Cu(111) (clean surface), reaction Ru(EtCp)2 → C14H17Ru* + H* (by C-H scission; Ru(EtCp)2 = bis(ethylcyclopentadienyl)ruthenium) at a full inhibitor layer of p-toluidine (bound by toluidine → C7H8N* + ½ H2; 4.0 per nm²), less one molecule per cell,, at a gas pressure of 10 Pa, in a 1.48 nm² simulation cell by transition-state theory on r2SCAN+rVV10 (remark: not checked against measurements; an unconfirmed saddle; the inhibitors move aside, over an unknown barrier; with estimated vibrations) -> activation energy of the reaction from the adsorbed state, from the local Arrhenius slope at 250 °C 1.04 eV, log10 A (s⁻¹), reaction from the adsorbed state, 250 °C 13.9, log10[k(250 °C)/s⁻¹] for the adsorbed precursor state reacting 3.9, decadic logarithm of the reverse reaction rate constant, k in s⁻¹, at 250 °C 5.4, log10 of the reactive sticking probability at 250 °C -7.5
Mo(110) (clean surface), reaction [O]* + Mo(CO)6 → [O]Mo(CO)5* + CO at a full inhibitor layer of acetic acid (bound by AcOH → C2H3O* + O* + ½ H2; 3.9 per nm²), at a gas pressure of 10 Pa, in a 1.54 nm² simulation cell by transition-state theory on optB88-vdW//r2SCAN+rVV10 (remark: not checked against measurements; from a constrained structure, not a true saddle; the top may be a constrained point on the way into the layer; with estimated vibrations) -> activation energy of the reaction from the adsorbed state, from the local Arrhenius slope at 250 °C 1.02 eV, log10[k(250 °C)/s⁻¹] for the adsorbed precursor state reacting -0.9, decadic logarithm of the reverse reaction rate constant, k in s⁻¹, at 250 °C 2.8, log10 of the reactive sticking probability at 250 °C -11.8
clean TiN(100) surface, reaction Ru(tmm)(CO)3 → Ru(tmm)(CO)2* + CO* (Ru(tmm)(CO)3 = tricarbonyl(trimethylenemethane)ruthenium) at a full inhibitor layer of phenylphosphonic acid (bound by PhPO3H2 → PC6H6O3* + ½ H2; 4.5 per nm²), at a gas pressure of 10 Pa, in a 1.78 nm² simulation cell by transition-state theory on optB88-vdW//r2SCAN+rVV10 (remark: not checked against measurements; from a constrained structure, not a true saddle; its electronic state is in doubt; with estimated vibrations) -> activation energy of the reaction from the adsorbed state, from the local Arrhenius slope at 250 °C 4.42 eV, log10[k(250 °C)/s⁻¹] for the adsorbed precursor state reacting -31.3
methylated amorphous SiO2 as a model for SiOCH, with 2.8 Si–CH3 nm⁻² and 1.4 OH nm⁻², reaction C3H9Si* + HNMe2 → C5H15NSi + H* (HNMe2 = dimethylamine) at a full inhibitor layer of (dimethylamino)trimethylsilane (bound by SiMe3(NMe2) + H* → SiC3H9* + C2H7N; 0.7 per nm²), at a gas pressure of 10 Pa, in a 1.45 nm² simulation cell by transition-state theory on r2SCAN+rVV10 (remark: this method missed its lab check on layers' densities and losses; a higher saddle may lie on the way; one patch of a glass that a learned potential made; the slab may have a lower form) -> activation energy of the reaction from the adsorbed state, from the local Arrhenius slope at 250 °C 1.07 eV, log10 A (s⁻¹), reaction from the adsorbed state, 250 °C 10.3, log10[k(250 °C)/s⁻¹] for the adsorbed precursor state reacting 0.0, decadic logarithm of the reverse reaction rate constant, k in s⁻¹, at 250 °C 6.8, log10 of the reactive sticking probability at 250 °C -13.2
bare W(110), reaction [C4H9S]* + MoO2Br2 → Br* + [C4H9S]MoO2Br* at a full inhibitor layer of butanethiol (bound by BuSH → C4H9S* + ½ H2; 6.1 per nm²), less one molecule per cell,, 1.48 nm² cell, gas at 10 Pa by transition-state theory on rev-vdW-DF2//r2SCAN+rVV10 (remark: not checked against measurements; from a constrained structure, not a true saddle; the adsorbed precursor is ionized, so this holds only at about one per cell; the reference layer relaxed to a lower form; the top may be a constrained point on the way into the layer; with estimated vibrations) -> activation energy of the reaction from the adsorbed state, from the local Arrhenius slope at 400 °C 0.77 eV, log10[k(400 °C)/s⁻¹] for the adsorbed precursor state reacting 6.4
product state of O-H* + MoO2(acac)2 → O-MoO2(acac)* + Hacac on a-TiO2 at 4.1 OH nm⁻², reaction MoO2(acac)* + H2 → MoHO2* + Hacac, at a gas pressure of 10 Pa, in a 1.46 nm² simulation cell by transition-state theory on HSE06-D3(BJ)//r2SCAN+rVV10 (remark: not checked against measurements; a higher saddle may lie on the way; one patch of a glass that a learned potential made; the precursor's own reaction is doubtful) -> activation energy of the reaction from the adsorbed state, from the local Arrhenius slope at 250 °C 1.53 eV, log10[k(250 °C)/s⁻¹] for the adsorbed precursor state reacting -3.0, decadic logarithm of the reverse reaction rate constant, k in s⁻¹, at 250 °C 5.6, log10 of the reactive sticking probability at 250 °C -16.3
amorphous HfO2 with 6.7 OH per nm², reaction [C8H17S]* + Hf(NMe2)4 → NMe2* + [C8H17S]Hf(NMe2)3 (Hf(NMe2)4 = tetrakis(dimethylamido)hafnium) at a full inhibitor layer of 1-octanethiol (bound by OctSH + OH* → C8H17S* + H2O; 4.2 per nm²), less one molecule per cell,, 1.19 nm² cell, gas at 10 Pa by transition-state theory on HSE06-D3(BJ)//r2SCAN+rVV10 (remark: not checked against measurements; from a constrained structure, not a true saddle; one patch of a glass that a learned potential made; the products lie above the transition state; with estimated vibrations) -> activation energy of the reaction from the adsorbed state, from the local Arrhenius slope at 250 °C 0.90 eV, log10[k(250 °C)/s⁻¹] for the adsorbed precursor state reacting -1.2, decadic logarithm of the reverse reaction rate constant, k in s⁻¹, at 250 °C 12.6, log10 of the reactive sticking probability at 250 °C -14.0
Ru(0001), with a quarter layer of O in hcp hollows (2×2), reaction Ru(EtCp)2 → C14H17Ru* + H* (by C-H scission, with the H going to the surface's O; Ru(EtCp)2 = bis(ethylcyclopentadienyl)ruthenium) at a full inhibitor layer of butanethiol (bound by BuSH → C4H9S* + ½ H2; 5.7 per nm²), 1.76 nm² cell, gas at 10 Pa by transition-state theory on rev-vdW-DF2//r2SCAN+rVV10 (remark: not checked against measurements; from a constrained structure, not a true saddle; the inhibitors move aside, over an unknown barrier; with estimated vibrations) -> activation energy of the reaction from the adsorbed state, from the local Arrhenius slope at 250 °C 4.99 eV, log10[k(250 °C)/s⁻¹] for the adsorbed precursor state reacting -34.6, log10 of the reactive sticking probability at 250 °C -49.7
Si0.5Ge0.5(100)-(2×1) with the dangling bond of each dimer atom saturated by one H, reaction MoOCl4 → MoCl4* + O*, at a gas pressure of 10 Pa, in a 1.22 nm² simulation cell by transition-state theory on optB88-vdW//r2SCAN+rVV10 (remark: r2SCAN+rVV10 missed its lab check on sticking probabilities; a higher saddle may lie on the way; an electron probably moves on adsorption; one random arrangement of the alloy; other bonds change too; with estimated vibrations) -> activation energy of the reaction from the adsorbed state, from the local Arrhenius slope at 250 °C 1.03 eV, log10[k(250 °C)/s⁻¹] for the adsorbed precursor state reacting 3.4, log10 of the site-normalised forward rate (s⁻¹) at 250 °C, reverse step neglected 0.0
a-WO3 surface (4.1 OH nm⁻²) representing the native oxide of tungsten, reaction C2H5O* + H2 → EtOH + H* at a full inhibitor layer of ethanol (bound by EtOH + OH* → C2H5O* + H2O; 3.4 per nm²), at a gas pressure of 10 Pa, in a 1.46 nm² simulation cell by transition-state theory on optB88-vdW//r2SCAN+rVV10 (remark: r2SCAN+rVV10 missed its lab check on layers' densities and losses; one patch of a glass that a learned potential made) -> activation energy of the reaction from the adsorbed state, from the local Arrhenius slope at 250 °C 2.06 eV, log10[k(250 °C)/s⁻¹] for the adsorbed precursor state reacting -9.6, decadic logarithm of the reverse reaction rate constant, k in s⁻¹, at 250 °C 6.1, log10 of the reactive sticking probability at 250 °C -21.8
Rh(111) (clean surface), reaction MoO2Cl2 → MoO2Cl* + Cl* at a full inhibitor layer of aniline (bound by aniline → C6H6N* + ½ H2; 3.0 per nm²), less one molecule per cell,, at a gas pressure of 10 Pa, in a 0.99 nm² simulation cell by transition-state theory on r2SCAN+rVV10 (remark: not checked against measurements; r2SCAN+rVV10's magnetism here may be an artefact; with estimated vibrations) -> activation energy of the reaction from the adsorbed state, from the local Arrhenius slope at 400 °C 1.01 eV, log10 A (s⁻¹), reaction from the adsorbed state, 400 °C 13.2, log10[k(400 °C)/s⁻¹] for the adsorbed precursor state reacting 5.6, decadic logarithm of the reverse reaction rate constant, k in s⁻¹, at 400 °C 12.4, log10 of the site-normalised forward rate (s⁻¹) at 400 °C, reverse step neglected 4.1
OH/H2O-terminated GaN(0001), with OH on 3/4 and H2O on 1/4 of the topmost Ga atoms, reaction Ru(tmm)(CO)3 → Ru(tmm)(CO)2* + CO (Ru(tmm)(CO)3 = tricarbonyl(trimethylenemethane)ruthenium), at a gas pressure of 10 Pa, in a 1.05 nm² simulation cell by transition-state theory on rev-vdW-DF2//r2SCAN+rVV10 (remark: this method missed its lab check on sticking probabilities; the polar slab has an unscreened field; the slab has a lower form) -> activation energy of the reaction from the adsorbed state, from the local Arrhenius slope at 250 °C 1.70 eV, log10[k(250 °C)/s⁻¹] for the adsorbed precursor state reacting -3.3, decadic logarithm of the reverse reaction rate constant, k in s⁻¹, at 250 °C 9.0, log10 of the reactive sticking probability at 250 °C -17.3
disordered RuO2 layer on Ru(0001), with 3.8 OH per nm² (a model of ruthenium's native oxide), reaction O-H* + Ru(EtCp)2 → O-Ru(EtCp)* + EtCpH (Ru(EtCp)2 = bis(ethylcyclopentadienyl)ruthenium) at a full inhibitor layer of acetylacetone (enol) (bound by Hacac + OH* → C5H7O2* + H2O; 2.5 per nm²), at a gas pressure of 10 Pa, in a 1.57 nm² simulation cell by transition-state theory on optB88-vdW//r2SCAN+rVV10 (remark: not checked against measurements; its electronic state is in doubt; one patch of a glass that a learned potential made; with estimated vibrations) -> activation energy of the reaction from the adsorbed state, from the local Arrhenius slope at 250 °C 3.43 eV, log10[k(250 °C)/s⁻¹] for the adsorbed precursor state reacting -20.4, decadic logarithm of the reverse reaction rate constant, k in s⁻¹, at 250 °C 7.8, log10 of the reactive sticking probability at 250 °C -24.2
bare CoSi2(111), ending in a Si-Co-Si trilayer, reaction MoO2Cl2 → MoO2Cl* + Cl* at a full inhibitor layer of (dimethylamino)trimethylsilane (bound by SiMe3(NMe2) → SiC5H14N* + H*; 2.7 per nm²), 1.10 nm² cell, gas at 10 Pa by transition-state theory on r2SCAN+rVV10 (remark: not checked against measurements; from a constrained structure, not a true saddle; the inhibitors move aside, over an unknown barrier; the top may be a constrained point on the way into the layer; with estimated vibrations) -> activation energy of the reaction from the adsorbed state, from the local Arrhenius slope at 400 °C 0.36 eV, log10 A (s⁻¹), reaction from the adsorbed state, 400 °C 10.7, log10[k(400 °C)/s⁻¹] for the adsorbed precursor state reacting 8.1, decadic logarithm of the reverse reaction rate constant, k in s⁻¹, at 400 °C 0.6, log10 of the site-normalised forward rate (s⁻¹) at 400 °C, reverse step neglected -1.7
NiSi(010) without adsorbates, in the Pnma convention that takes b as the shortest axis, reaction MoO2Cl2 → MoOCl2* + O* at a full inhibitor layer of aniline (bound by aniline → C6H6N* + H*; 2.7 per nm²), less one molecule per cell,, at a gas pressure of 10 Pa, in a 1.13 nm² simulation cell by transition-state theory on rev-vdW-DF2//r2SCAN+rVV10 (remark: not checked against measurements; the slab has a lower form; with estimated vibrations) -> activation energy of the reaction from the adsorbed state, from the local Arrhenius slope at 400 °C 0.66 eV, log10[k(400 °C)/s⁻¹] for the adsorbed precursor state reacting 8.3, decadic logarithm of the reverse reaction rate constant, k in s⁻¹, at 400 °C 11.9, log10 of the site-normalised forward rate (s⁻¹) at 400 °C, reverse step neglected 4.2
bare WC(0001), ending in W, reaction [C6H5N]H* + Hf(NMe2)4 → [C6H5N]Hf(NMe2)3* + HNMe2 (Hf(NMe2)4 = tetrakis(dimethylamido)hafnium) at a full inhibitor layer of aniline (bound by aniline → C6H6N* + ½ H2; 3.4 per nm²), 0.88 nm² cell, gas at 10 Pa by transition-state theory on rev-vdW-DF2//r2SCAN+rVV10 (remark: not checked against measurements; crowded by its periodic images; the layer has a lower form; with estimated vibrations) -> activation energy of the reaction from the adsorbed state, from the local Arrhenius slope at 250 °C 0.17 eV, log10[k(250 °C)/s⁻¹] for the adsorbed precursor state reacting 6.7
amorphous MoO3 with 4.1 OH/nm² (model of the native oxide on Mo), reaction O-H* + Ru(EtCp)2 → O-Ru(EtCp)* + EtCpH (Ru(EtCp)2 = bis(ethylcyclopentadienyl)ruthenium) at a full inhibitor layer of pyridine (bound by pyridine → C5H4N* + H*; 2.0 per nm²), less one molecule per cell,, at a gas pressure of 10 Pa, in a 1.46 nm² simulation cell by transition-state theory on HSE06-D3(BJ)//r2SCAN+rVV10 (remark: not checked against measurements; a structure isn't fully relaxed; from a constrained structure, not a true saddle; one patch of a glass that a learned potential made; with estimated vibrations) -> activation energy of the reaction from the adsorbed state, from the local Arrhenius slope at 250 °C 1.30 eV, log10[k(250 °C)/s⁻¹] for the adsorbed precursor state reacting 0.7, log10 of the reactive sticking probability at 250 °C -13.5
wurtzite CoO(0001) with 5.7 bridging OH per nm² (a model of cobalt's native oxide), reaction Ru(tmm)(CO)3 → C7H5O3Ru* + H* (by C-H scission, and then H2O leaves to the gas; Ru(tmm)(CO)3 = tricarbonyl(trimethylenemethane)ruthenium) at a full inhibitor layer of ethanol (bound by EtOH + OH* → C2H5O* + H2O; 5.7 per nm²), less one molecule per cell,, 1.40 nm² cell, gas at 10 Pa by transition-state theory on optB88-vdW//r2SCAN+rVV10 (remark: not checked against measurements; from a constrained structure, not a true saddle; the inhibitors move aside, over an unknown barrier; this method nearly closes the oxide's gap; with estimated vibrations) -> activation energy of the reaction from the adsorbed state, from the local Arrhenius slope at 250 °C 2.01 eV, log10[k(250 °C)/s⁻¹] for the adsorbed precursor state reacting -6.4, log10 of the reactive sticking probability at 250 °C -21.4
Si(100)-(2×1) with one Si–NH2 and one Si–H per dimer and all Si–NH2 sites along the same edge of the row, reaction Ru(dmbd)(CO)3 → Ru(dmbd)(CO)2* + CO (Ru(dmbd)(CO)3 = tricarbonyl(2,3-dimethylbutadiene)ruthenium), at a gas pressure of 10 Pa, in a 1.18 nm² simulation cell by transition-state theory on ωB97M-V//r2SCAN+rVV10 (remark: r2SCAN+rVV10 missed its lab check on sticking probabilities) -> activation energy of the reaction from the adsorbed state, from the local Arrhenius slope at 250 °C 1.58 eV, log10[k(250 °C)/s⁻¹] for the adsorbed precursor state reacting -2.1, decadic logarithm of the reverse reaction rate constant, k in s⁻¹, at 250 °C 6.6, log10 of the reactive sticking probability at 250 °C -14.6